DFT results

PW91 gives the (112̄0) surface of Cd₂HgS₂Te (space group #156) (6.4 Å thick) (remark: doubtful: it includes the strain energy of another functional's geometry) a surface energy of 0.22 J/m2.
DFT-PBE gives the (111) surface of magnesium phosphide (space group #224) (7.0 Å thick) a surface energy of 0.41 J/m2.
DFT (r2SCAN) gives the (010) surface of sodium nitrite (space group #44) (13.7 Å thick) (remark: doubtful: it includes the strain energy of another functional's geometry) a surface energy of 0.40 J/m2.
DFT-PBEsol gives the (100) surface of YSc₂In₃N₆ (space group #12) (7.0 Å thick) a surface energy of 1.19 J/m2.
DFT (r2SCAN) predicts that the (110) surface of zinc-blende beryllium sulfide (10.3 Å thick) has a surface energy of 0.70 J/m2.
DFT-PBE gives the (11-20) surface of MgZnO2 (space group P3m1) (6.6 Å film) a surface energy of 1.10 J/m2.
SevenNet-0 (machine-learned potential) gives the (100) surface of Co₃NiCu₂ (space group #12) (6.2 Å thick) a surface energy of 1.58 J/m2.
DFT-PBEsol gives the (100) surface of Ti₂GaSeS₂ (space group #5) (14.1 Å thick) a surface energy of 0.23 J/m2.
DFT-PBEsol gives the (110) surface of chalcopyrite silver indium telluride (9.3 Å thick) (remark: doubtful: it includes the strain energy of another functional's geometry) a surface energy of 0.30 J/m2.
DFT (LDA) gives the (112̄0) surface of InGa₂SbAs₂ (space group #156) (4.3 Å thick) (remark: doubtful: it includes the strain energy of another functional's geometry) a surface energy of 0.55 J/m2.
MACE-MPA-0 (machine-learned potential) gives the (110) surface of boron nitride (space group #216) (7.7 Å thick) a surface energy of 2.85 J/m2.
DFT (LDA) predicts that the (111) surface of AuCu3-type YIn3 (space group Pm-3m) (7.9 Å film) (remark: doubtful: it includes the strain energy of another functional's geometry) has a surface energy of 0.97 J/m2.
DFT (r2SCAN) gives the (110) surface of TiVC₂ (space group #123) (4.2 Å thick) a surface energy of 1.68 J/m2.
DFT-PBE predicts that the (0001) surface of Ni₃Sn (space group #194) (10.6 Å thick) has a surface energy of 1.36 J/m2.
DFT-PBE predicts that the (112̄0) surface of titanium aluminide (space group #187) (4.3 Å thick) (remark: doubtful: it includes the strain energy of another functional's geometry) has a surface energy of 1.53 J/m2.
DFT-PBEsol gives the (100) surface of RuPb2 (space group P42/mnm) (6.7 Å film) a surface energy of 0.91 J/m2.
PET-MAD-S 1.6 (machine-learned potential) gives the (101̄0) surface of Ti₃CN₂ (space group #164) (5.2 Å thick) a surface energy of 3.40 J/m2.
DFT-PBE predicts that the (112̄0) surface of CuAl₃ (space group #166) (5.7 Å thick) has a surface energy of 0.97 J/m2.
DFT-PBEsol predicts that the (010) surface of In₃AlGaP₅ (space group #8) (4.0 Å thick) has a surface energy of 0.63 J/m2.
DFT-PBE predicts that the (010) surface of BaSb₂ (space group #12) (10.3 Å thick) has a surface energy of 0.35 J/m2.
LAK gives the (110) surface of NaCl-type potassium hydride (15.9 Å thick) (remark: doubtful: it includes the strain energy of another functional's geometry) a surface energy of 0.38 J/m2.
SCC-DFTB (tight binding) gives the (0001) surface of 4H-silver (space group #194) (16.7 Å thick) a surface energy of 1.07 J/m2. When Ag (Fm-3m) is measured, the mean surface energy is 1.12 J/m² (at the melting point).
DFT-PBE predicts that the (100) surface of HfO2 (space group Pca21) (5.3 Å film) has a surface energy of 1.15 J/m2.
PET-OMat-S (machine-learned potential) predicts that the (100) surface of TiW₄ (space group #12) (19.4 Å thick) has a surface energy of 3.35 J/m2.
PET-MAD-S 1.6 (machine-learned potential) gives the (100) surface of LiMgAs (space group #129) (7.9 Å thick) a surface energy of 0.80 J/m2.
EAM (force field) gives the (001) surface of Ni₂Cu₃ (space group #71) (12.7 Å thick) a surface energy of 2.91 J/m2.
EAM (force field) gives the (100) surface of Ta2W (space group Fmmm) (4.8 Å film) a surface energy of 2.53 J/m2.
DFT-PBEsol gives the (100) surface of lanthanum ditelluride (space group #28) (6.8 Å thick) a surface energy of 0.80 J/m2.
DFT-PBE predicts that the (11-20) surface of InGaTe2 (space group R-3m) (8.4 Å film) (remark: doubtful: it includes the strain energy of another functional's geometry) has a surface energy of 0.10 J/m2.
PET-MAD-S 1.6 (machine-learned potential) predicts that the (0001) surface of AuAg₃ (space group #194) (4.7 Å thick) has a surface energy of 0.89 J/m2.
r2SCAN+rVV10 gives the (10-10) surface of wurtzite GaN (space group P63mc) (5.5 Å film) (remark: doubtful: it includes the strain energy of another functional's geometry) a surface energy of 1.93 J/m2.
SevenNet-l3i5 (machine-learned potential) predicts that the (112̄0) surface of CuPt-ordered In₀.₅Ga₀.₅Sb (8.9 Å thick) has a surface energy of 0.30 J/m2.